DFT results

Q: What does r²SCAN give for the Be–vacancy complex (Be_Ga–V_O) in β-gallium sesquioxide (No. 12) (Ga site with 4 O neighbours at a mean 1.84 Å and O site with 3 Ga neighbours at a mean 1.91 Å, magnetic moment 1 μ_B at q = 0 and 0 μ_B at q = -1, metastable configuration at q = -1) (remark: one charge is never the lowest (negative U); such values missed their lab check)?
A: The relaxation energy (charge 0, from the geometry of charge -1) is 1.77 eV, the Huang Rhys factor (charge 0, from the geometry of charge -1) is 73, the effective phonon energy (charge 0, along the 0/-1 configuration coordinate) is 21 meV and the effective phonon energy (charge -1, along the 0/-1 configuration coordinate) is 22 meV.

Task: estimate the HSE result for the Mg–vacancy complex (Mg_Zn–V_In) in InGaZnO4 (indium gallium zinc oxide) (No. 10) (cation-ordered structure, In site coordinated by 6 O, average distance 2.19 Å, total magnetic moment 2 μB for q = -1 and 1 μB for q = -2) (remark: the same atoms are lower as another defect; from an extrapolated curve; such values missed their lab check).
Answer: relaxation energy (charge -1, from the geometry of charge -2) 1.03 eV and Huang Rhys factor (charge -1, from the geometry of charge -2) 32

Q: What does DD-r²SCAN give for the W–vacancy complex (W_Hf–V_O) in m-hafnium(IV) oxide (at the O site with 4 Hf neighbors (average distance 2.20 Å), spin moment 1 μB in the +1 charge state and 2 μB in the 0 charge state) (remark: such values missed their lab check)?
A: The relaxation energy (charge +1, from the geometry of charge 0) is 0.88 eV, the Huang Rhys factor (charge +1, from the geometry of charge 0) is 20, the effective phonon energy (charge +1, along the +1/0 configuration coordinate) is 36 meV, the relaxation energy (charge 0, from the geometry of charge +1) is 0.88 eV, the Huang Rhys factor (charge 0, from the geometry of charge +1) is 21 and the effective phonon energy (charge 0, along the +1/0 configuration coordinate) is 35 meV.

Q: What does r²SCAN give for N on O's site next to interstitial F in alpha-quartz SiO2 (P3221) (net spin 1 μB at charge +1 and 0 μB at charge 0) (remark: from an extrapolated curve; such values missed their lab check)?
A: The relaxation energy (charge +1, from the geometry of charge 0) is 1.16 eV and the Huang Rhys factor (charge +1, from the geometry of charge 0) is 21.

Q: What does HSE give for Co at the Mg position (Co_Mg) in MgO (magnesium monoxide) (No. 225) (μ_tot(q = +1) = 2 μB, μ_tot(q = 0) = 3 μB, q = +1 in a metastable atomic configuration) (remark: a lower electronic state was found; such values missed their lab check)?
A: The relaxation energy (charge +1, from the geometry of charge 0) is 1.33 eV, the Huang Rhys factor (charge +1, from the geometry of charge 0) is 20, the effective phonon energy (charge +1, along the +1/0 configuration coordinate) is 61 meV, the relaxation energy (charge 0, from the geometry of charge +1) is 1.59 eV, the Huang Rhys factor (charge 0, from the geometry of charge +1) is 23 and the effective phonon energy (charge 0, along the +1/0 configuration coordinate) is 63 meV.

Task: estimate the HSE result for Hg on Ti's site in rutile TiO2 (P42/mnm) (net spin 0 μB at charge 0 and 1 μB at charge -1, in a metastable form at charge -1) (remark: one charge is never the lowest (negative U); depends on the cell's size; from an extrapolated curve; such values missed their lab check).
Answer: relaxation energy (charge 0, from the geometry of charge -1) 0.93 eV and Huang Rhys factor (charge 0, from the geometry of charge -1) 18

Q: What does r²SCAN give for F on O's site in hexagonal La2O3 (P-3m1) (on the O site with 6 La neighbours at a mean 2.73 Å, net spin 1 μB at charge 0 and 0 μB at charge -1, in a metastable form at charge -1) (remark: one charge would lose its carrier to a band; from an extrapolated curve; such values missed their lab check)?
A: The relaxation energy (charge -1, from the geometry of charge 0) is 0.40 eV and the Huang Rhys factor (charge -1, from the geometry of charge 0) is 9.7.

Q: What does DD-r²SCAN give for N at an interstitial site (N_i) in monoclinic zirconium(IV) oxide (No. 14) (N↑ − N↓ equivalent to 0 μB at q = -1 and 1 μB at q = -2) (remark: a lower electronic state was found; one charge is never the lowest (negative U); from an extrapolated curve; such values missed their lab check)?
A: The relaxation energy (charge -2, from the geometry of charge -1) is 3.24 eV.

Q: What does DD-r²SCAN give for the B–vacancy complex (B_C–V_Si) in 4H-carborundum (on the C h site and the Si h site, net spin polarization 0 μB in the +1 charge state and 1 μB in the 0 charge state) (remark: one charge is never the lowest (negative U); the same atoms are lower as another defect; the spin is unsure; it has rearranged away from the named sites; such values missed their lab check)?
A: The relaxation energy (charge +1, from the geometry of charge 0) is 0.58 eV, the Huang Rhys factor (charge +1, from the geometry of charge 0) is 13, the effective phonon energy (charge +1, along the +1/0 configuration coordinate) is 39 meV, the relaxation energy (charge 0, from the geometry of charge +1) is 0.56 eV, the Huang Rhys factor (charge 0, from the geometry of charge +1) is 12 and the effective phonon energy (charge 0, along the +1/0 configuration coordinate) is 40 meV.

Q: What does HSE give for Cd on a lattice site (Cd_C) in C (carbon) (No. 227) (N↑ − N↓ equivalent to 1 μB at q = -1 and 0 μB at q = -2) (remark: such values missed their lab check)?
A: The relaxation energy (charge -1, from the geometry of charge -2) is 0.11 eV, the Huang Rhys factor (charge -1, from the geometry of charge -2) is 2.0, the effective phonon energy (charge -1, along the -1/-2 configuration coordinate) is 53 meV, the relaxation energy (charge -2, from the geometry of charge -1) is 0.11 eV, the Huang Rhys factor (charge -2, from the geometry of charge -1) is 2.0 and the effective phonon energy (charge -2, along the -1/-2 configuration coordinate) is 53 meV.

Q: What does r²SCAN give for vanadium at the Y position in bixbyite yttrium sesquioxide (at the Y site with 6 O neighbors (average distance 2.28 Å), spin moment 0 μB in the +2 charge state and 1 μB in the +1 charge state) (remark: such values missed their lab check)?
A: The relaxation energy (charge +2, from the geometry of charge +1) is 1.06 eV, the Huang Rhys factor (charge +2, from the geometry of charge +1) is 26, the effective phonon energy (charge +2, along the +2/+1 configuration coordinate) is 34 meV, the relaxation energy (charge +1, from the geometry of charge +2) is 1.22 eV, the Huang Rhys factor (charge +1, from the geometry of charge +2) is 35 and the effective phonon energy (charge +1, along the +2/+1 configuration coordinate) is 30 meV.

Task: estimate the DD-r²SCAN result for Ir at the Zn position (Ir_Zn) in zincite (zinc monoxide) (N↑ − N↓ equivalent to 0 μB at q = +3 and 1 μB at q = +2) (remark: such values missed their lab check).
Answer: relaxation energy (charge +3, from the geometry of charge +2) 1.11 eV, Huang Rhys factor (charge +3, from the geometry of charge +2) 36, effective phonon energy (charge +3, along the +3/+2 configuration coordinate) 27 meV, relaxation energy (charge +2, from the geometry of charge +3) 1.26 eV, Huang Rhys factor (charge +2, from the geometry of charge +3) 39 and effective phonon energy (charge +2, along the +3/+2 configuration coordinate) 29 meV